Calculated properties

TiOF(OH)3²⁻ ion in water solution, distorted square pyramidal, singlet | ωB97M-V/SMD//B3LYP-D4 with no outer waters | Wiberg bond order from Ti to F 0.51 | Wiberg bond order from Ti to oxo 1.62 | lowest Wiberg bond order from Ti to hydroxide 0.59 | highest Wiberg bond order from Ti to hydroxide 0.61
aqueous [TiF(H2O)5]²⁺, octahedral, doublet | ωB97M-V/SMD//B3LYP-D4 with no outer waters | Wiberg bond order from Ti to F 0.81 | lowest Wiberg bond order from Ti to water 0.30 | highest Wiberg bond order from Ti to water 0.38